Compound & Space group & Case & Method & Theoretical band gap [eV] \\
\hline
(010) monoclinic La3Co2Ge4 surface & C2/m & 6.2 Å thick film & r2SCAN meta-GGA & 0.00 \\